First-principles data

- CuAu-I Ga0.5Al0.5As: PBEsol mass density 4.450 g/cm^3, mean nearest-neighbor separation 2.461 Å
- Al2GaYO6 in R32: PBEsol mass density 5.286 g/cm^3, mean nearest-neighbor separation 1.898 Å, lattice constant a 5.113 Å, lattice parameter c 12.84 Å, mean Ga-site bond distance (CN = 3) 1.905 Å
- BaBSiH in P3m1: PBEsol mass density 4.716 g/cm^3, mean nearest-neighbor separation 1.792 Å, lattice constant a 3.760 Å, lattice parameter c 5.097 Å, d_avg (B site to first-shell neighbours) 1.273 Å
- Nb2WTiO8 in Pm: PBEsol mass density 6.747 g/cm^3, mean nearest-neighbor separation 1.982 Å, lattice constant a 4.837 Å, cell length b 2.866 Å, lattice parameter c 9.685 Å, conventional unit-cell parameter β 91.00 degrees
- AlFe3H in Pm-3m, -1.6% uniaxial strain along [110]: PBEsol mass density 6.794 g/cm^3, mean nearest-neighbor separation 1.955 Å, shortest Al–neighbor distance in the first coordination shell 2.529 Å, longest center-to-vertex distance in the Al coordination polyhedron 2.575 Å, mean lateral strain ε_lat 0.569 %
- InPt4Pr in F-43m, +0.5% biaxial strain in the (001) plane: PBEsol mass density 15.79 g/cm^3, mean nearest-neighbor separation 2.819 Å, shortest Pr–neighbor distance in the first coordination shell 3.130 Å, longest center-to-vertex distance in the Pr coordination polyhedron 3.283 Å, strain perpendicular to the (001) plane -0.564 %
- Cs4CrPtF12 in R-3m: PBE mass density 4.251 g/cm^3, mean nearest-neighbor separation 2.212 Å, lattice constant a 6.526 Å, lattice parameter c 31.98 Å, mean Cs-site bond distance (CN = 12) 3.288 Å
- AlVS3 in R32: PBEsol mass density 3.439 g/cm^3, mean nearest-neighbor separation 2.378 Å, lattice constant a 6.009 Å, lattice parameter c 16.13 Å, mean S-site bond distance (CN = 4) 2.398 Å
- ordered ZnS0.5Se0.5 in R-3m: PBE mass density 5.585 g/cm^3, mean nearest-neighbor separation 2.599 Å, lattice constant a 3.695 Å, lattice parameter c 18.25 Å, mean Zn-site bond distance (CN = 6) 2.620 Å
- antifluorite K2Se: r2SCAN mass density 2.301 g/cm^3, mean nearest-neighbor separation 3.327 Å, lattice constant a 7.684 Å, mean Se-site bond distance (CN = 8) 3.327 Å [observed: density = 2.29 g/cm³, a = 7.675 Å (C1)]
- ZrSn2GeO8 in Pmm2: PBE mass density 6.368 g/cm^3, cell length b 3.661 Å, lattice parameter c 11.12 Å
- NbSe2F in P4/mmm: PBEsol mass density 4.493 g/cm^3, mean nearest-neighbor separation 2.253 Å, lattice constant a 4.962 Å, lattice parameter c 4.052 Å, shortest interatomic distance involving Nb 2.026 Å
- NaAsF4 in Cmmm: PBEsol mass density 3.351 g/cm^3, mean nearest-neighbor separation 2.073 Å, lattice constant a 6.990 Å, cell length b 7.374 Å, lattice parameter c 3.344 Å, mean Na-site bond distance (CN = 6) 2.295 Å
- Al2B2N3Sb in P-6m2: r2SCAN+rVV10 mass density 3.519 g/cm^3, mean nearest-neighbor separation 2.145 Å, lattice constant a 3.704 Å, mean Sb-site bond distance (CN = 3) 2.138 Å
- Ge2ZrSiN4 in I-4: r2SCAN mass density 4.667 g/cm^3, mean nearest-neighbor separation 1.943 Å, lattice constant a 5.046 Å, lattice parameter c 8.961 Å, mean Zr-site bond distance (CN = 4) 2.069 Å
- MoHfO5 in I4mm: r2SCAN mass density 4.426 g/cm^3, mean nearest-neighbor separation 1.856 Å, lattice constant a 5.265 Å, lattice parameter c 9.592 Å, mean Hf-site bond distance (CN = 5) 2.002 Å
- HfWO5 in Pm: PBE mass density 7.470 g/cm^3, mean nearest-neighbor separation 1.905 Å, lattice constant a 3.914 Å, cell length b 3.825 Å, lattice parameter c 6.659 Å, conventional unit-cell parameter β 99.54 degrees
- InSc4AlN6 in C2/m: PBEsol mass density 5.113 g/cm^3, mean nearest-neighbor separation 2.162 Å, lattice constant a 5.468 Å, cell length b 9.368 Å, lattice parameter c 5.459 Å, conventional unit-cell parameter β 109.6 degrees
- Na8InAg3Pb4 in P-6m2: PBE mass density 5.137 g/cm^3, mean nearest-neighbor separation 3.141 Å, lattice constant a 5.079 Å, lattice parameter c 21.00 Å, d_avg (Ag site to first-shell neighbours) 3.196 Å
- TlInTe in Pnma: PBEsol mass density 8.425 g/cm^3, mean nearest-neighbor separation 3.219 Å, lattice constant a 6.652 Å, cell length b 5.599 Å, lattice parameter c 9.458 Å, mean In-site bond distance (CN = 4) 3.226 Å
- BiNaK2F6 in P4/mmm: PBEsol mass density 3.764 g/cm^3, mean nearest-neighbor separation 2.332 Å, lattice constant a 4.492 Å, lattice parameter c 9.274 Å, mean K-site bond distance (CN = 17) 3.330 Å
- NbHfN2 in Imma: r2SCAN mass density 11.17 g/cm^3, mean nearest-neighbor separation 2.215 Å, lattice constant a 6.316 Å, cell length b 8.924 Å, lattice parameter c 6.317 Å, mean Hf-site bond distance (CN = 6) 2.217 Å
- BiTaO4 in Cmmm: PBEsol mass density 8.910 g/cm^3, mean nearest-neighbor separation 2.040 Å, lattice constant a 7.199 Å, cell length b 7.303 Å, lattice parameter c 3.218 Å, mean Ta-site bond distance (CN = 6) 2.013 Å [observed: BiTaO4 (phase not stated): density = 9.149 g/cm³ (from XRD lattice parameters)]
- In2SbAl2As5 in R3m: PBEsol mass density 4.807 g/cm^3, mean nearest-neighbor separation 2.562 Å, lattice constant a 4.140 Å, lattice parameter c 54.45 Å, mean Sb-site bond distance (CN = 4) 2.818 Å